DFT results

NaAlSi (P63/mmc)
functional: GGA-PBE
crystal density: 1.83 g cm⁻³
E_hull (compound itself excluded from the hull): 98 meV per atom
cohesive energy of the solid: 3.03 eV/atom

SnO(SO4) (C2/c)
functional: r²SCAN
crystal density: 4.15 g cm⁻³
cohesive energy of the solid: 4.43 eV/atom

PbVO3Cl (C2/m)
functional: r2SCAN+rVV10
crystal density: 5.85 g cm⁻³
E_hull (compound itself excluded from the hull): 51 meV per atom
cohesive energy of the solid: 5.07 eV/atom

SmPdAl (Pnma)
functional: r²SCAN
crystal density: 7.65 g cm⁻³
E_hull (compound itself excluded from the hull): -46 meV per atom
D(EF): 0.47 per eV per atom

γ-iron disilicide
functional: r²SCAN
crystal density: 4.80 g cm⁻³
E_hull (compound itself excluded from the hull): 205 meV per atom
cohesive energy of the solid: 4.75 eV/atom
D(EF): 0.76 per eV per atom
observed: FeSi2 (Cmce): density 4.74 g/cm³

HgCo2S2 (I4/mmm), nonmagnetic calculation
functional: GGA-PBE
crystal density: 5.68 g cm⁻³
cohesive energy of the solid: 3.58 eV/atom
D(EF): 1.32 per eV per atom

Ni5Be (P2/m)
functional: r²SCAN
crystal density: 8.38 g cm⁻³
E_hull (compound itself excluded from the hull): 47 meV per atom
cohesive energy of the solid: 4.62 eV/atom
D(EF): 0.84 per eV per atom

CaAlSi (P63/mmc)
functional: r²SCAN
crystal density: 2.36 g cm⁻³
cohesive energy of the solid: 3.88 eV/atom
D(EF): 0.339 per eV per atom

RaPtSi (P-6m2)
functional: r²SCAN
crystal density: 9.28 g cm⁻³
E_hull (compound itself excluded from the hull): 194 meV per atom
cohesive energy of the solid: 4.69 eV/atom
D(EF): 0.81 per eV per atom

LuCo2Si2 (I4/mmm)
functional: r²SCAN
crystal density: 8.34 g cm⁻³
E_hull (compound itself excluded from the hull): -90 meV per atom
cohesive energy of the solid: 5.37 eV/atom
D(EF): 0.39 per eV per atom

chalcopyrite CuGaS2 (I-42d)
functional: r²SCAN
crystal density: 4.41 g cm⁻³
E_hull (compound itself excluded from the hull): -79 meV per atom
cohesive energy of the solid: 3.87 eV/atom
observed: density 4.37 g/cm³ (gallite, X-ray density)

Li2RhPb (F-43m)
functional: r2SCAN+rVV10
crystal density: 8.44 g cm⁻³
E_hull (compound itself excluded from the hull): 2 meV per atom
cohesive energy of the solid: 3.36 eV/atom
D(EF): 0.45 per eV per atom

BaCdZnO3 (Pmmn)
functional: r²SCAN
crystal density: 6.86 g cm⁻³
cohesive energy of the solid: 4.08 eV/atom

ScNi3 (Pm-3m)
functional: r²SCAN
crystal density: 7.41 g cm⁻³
E_hull (compound itself excluded from the hull): 38 meV per atom
cohesive energy of the solid: 4.86 eV/atom
D(EF): 0.72 per eV per atom

CsNaTiO3 (Cmcm)
functional: r²SCAN
crystal density: 4.41 g cm⁻³
E_hull (compound itself excluded from the hull): -4 meV per atom
cohesive energy of the solid: 5.14 eV/atom

sudburyite (palladium antimonide)
functional: r²SCAN
crystal density: 9.19 g cm⁻³
E_hull (compound itself excluded from the hull): -33 meV per atom
cohesive energy of the solid: 3.75 eV/atom
D(EF): 0.41 per eV per atom
observed: density 9.37 g/cm³ (sudburyite, directly measured)

Th2VN3 (Immm)
functional: r²SCAN
crystal density: 10.41 g cm⁻³
cohesive energy of the solid: 6.84 eV/atom
D(EF): 0.19 per eV per atom

Na2SiTeO6 (P-1)
functional: r²SCAN
crystal density: 4.33 g cm⁻³
cohesive energy of the solid: 4.56 eV/atom

PrFe2P2 (I4/mmm), no spin
functional: r²SCAN
crystal density: 6.82 g cm⁻³
D(EF): 0.546 per eV per atom

ZrNi2 (Fd-3m)
functional: r²SCAN
crystal density: 8.39 g cm⁻³
E_hull (compound itself excluded from the hull): 56 meV per atom
cohesive energy of the solid: 5.39 eV/atom
D(EF): 0.97 per eV per atom

RhSbF8 (C2/m)
functional: r2SCAN+rVV10
crystal density: 4.17 g cm⁻³
E_hull (compound itself excluded from the hull): 37 meV per atom
cohesive energy of the solid: 3.73 eV/atom

CsRhPtPb2 (Cccm)
functional: GGA-PBE
crystal density: 9.15 g cm⁻³
cohesive energy of the solid: 3.73 eV/atom
D(EF): 0.27 per eV per atom

lithium thioindate (LiInS2) (Pna21)
functional: r²SCAN
crystal density: 3.37 g cm⁻³
E_hull (compound itself excluded from the hull): -63 meV per atom
cohesive energy of the solid: 3.61 eV/atom
observed: density 3.54 g/cm³ (orthorhombic)

hexagonal cesium cadmium bromide
functional: r2SCAN+rVV10
crystal density: 4.79 g cm⁻³
E_hull (compound itself excluded from the hull): -19 meV per atom
cohesive energy of the solid: 2.81 eV/atom
observed: density 4.77 g/cm³ (hexagonal)